According to r²SCAN, BaY2F8(011) (I222, #23) has a γ_surf of 0.59 J/m². At the r²SCAN level, the (110) surface of Sr2SnO4 (P42/ncm) shows a γ_surf of 1.09 J/m². At the r²SCAN level, the (010) surface of Na4FeAl3O8 (P1) (remark: may be polar) shows a γ_surf of 1.33 J/m². At the r²SCAN level, ZrSnTe4(041) (Cmc21, #36) shows a γ_surf of 0.11 J/m². At the r²SCAN level, Ti6Ga2N(001) (P4/mmm, #123) shows a γ_surf of 1.87 J/m². At the r²SCAN level, Zr3TaSi2(101) (Fmm2, #42) shows a γ_surf of 2.29 J/m². According to r²SCAN, La3Ni4Ga4(110) (I-43m, #217) has a γ_surf of 1.24 J/m². According to r²SCAN+U, NiGeO2(101) (P21, #4) has a γ_surf of 0.55 J/m². At the r²SCAN+rVV10 level, PbI2Cl2(31-1) (C2/c, #15) shows a γ_surf of 0.14 J/m². At the r²SCAN level, TaNiPt2(001) (I4/mmm, #139) (without spin polarization) shows a γ_surf of 2.60 J/m². According to r²SCAN, HgMoO4(112) (I41/a, #88) has a γ_surf of 0.41 J/m². At the r²SCAN level, CaNi2As2(102) (I4/mmm, #139) (without spin polarization) shows a γ_surf of 0.81 J/m². At the r²SCAN level, TiGe(001) (Pnma, #62) shows a γ_surf of 1.33 J/m². According to r²SCAN, CsLi2(OH)3(10-1) (P21/m, #11) has a γ_surf of 0.20 J/m². At the r²SCAN level, CuAl2-type Cr2B(110) (without spin polarization) shows a γ_surf of 4.12 J/m². At the r²SCAN level, SrCoRuO5(11-2) (C2/c, #15) (remark: perhaps lowered by a distortion) shows a γ_surf of 0.87 J/m². At the r²SCAN level, MgGa2SnN4(110) (I-4, #82) shows a γ_surf of 2.15 J/m². According to r²SCAN+rVV10, the (001) surface of AgCd2InSe4 (I-42m) has a γ_surf of 0.54 J/m². At the r²SCAN level, the (013) surface of MnZnGe (Cmcm) shows a γ_surf of 0.62 J/m². At the r²SCAN level, MnIr2Al4(0001) (R-3m, #166) shows a γ_surf of 1.79 J/m². According to r²SCAN+rVV10, Li3YBi2(0001) (P-3m1, #164) has a γ_surf of 0.57 J/m². At the r²SCAN+rVV10 level, the (001) surface of NaTlS3 (Cm) (remark: may be polar) shows a γ_surf of 0.30 J/m². At the r²SCAN+rVV10 level, ZnInAsS(01-18) (R3m, #160) shows a γ_surf of 0.57 J/m². According to r²SCAN, KGa3(101) (I-4m2, #119) (remark: may be polar) has a γ_surf of 0.49 J/m².